Simulation summary

- Lu2SiO5 in P21/c, (100) surface, ending in O over LuO, from the bulk band edges: HSE06 hybrid DFT ionisation energy 7.22 eV
- Cd2GeAs4 in Pnma, (101) surface, ending in 2 Cd over As, from the bulk band edges: HSE06 hybrid DFT ionisation energy 4.57 eV
- Y2ScN3 in P-3m1, (10-11) surface, ending in half a plane of Sc over N, from the bulk band edges: r2SCAN meta-GGA ionisation energy 2.82 eV
- C₃H₉F₆N₃O₂V₂(1 1 0) slab in #17, HF-terminated, with HF and H₂F beneath, from the bulk band edges: r²SCAN+U+rVV10 ionisation energy 6.23 eV
- hexagonal cadmium telluride(213̄0) slab, CdTe-terminated, with CdTe beneath, from the bulk band edges: r²SCAN+rVV10 ionisation energy 5.50 eV [expt.: CdTe (F-43m): ionisation energy 5.8 eV]
- Be₂GeSiN₄(1 1 0) slab in #82, BeGeN₂-terminated, with BeSiN₂ beneath, from the bulk band edges: r2SCAN meta-GGA ionisation energy 6.71 eV
- NaH in Fm-3m, (110) surface, ending in half a plane of NaH over NaH, from the bulk band edges: r2SCAN meta-GGA ionisation energy 4.62 eV
- NaTb(SO₄)₂·H₂O(112̄0) slab in #152, terminated by 2 O, with 2 O and 2 O beneath, from the bulk band edges: r2SCAN meta-GGA (remark: 4f levels left out) ionisation energy 8.02 eV
- Cu2InO4 in I41/a, (101) surface, ending in O over O and 3 Cu, from the bulk band edges: HSE06 hybrid DFT ionisation energy 8.26 eV
- goethite (FeO(OH)) in Pnma, (100) surface, ending in O over H, from the bulk band edges: r²SCAN+U ionisation energy 6.77 eV
- Rb₂GeB₄O₉(1 0 0) slab in #4, O-terminated, with O beneath, from the bulk band edges: HSE06 hybrid DFT ionisation energy 6.80 eV
- Mg(NO₃)₂·2H₂O(0 0 1) slab in #14, O-terminated, with half a layer of O and N beneath, from the bulk band edges: r²SCAN+rVV10 ionisation energy 8.32 eV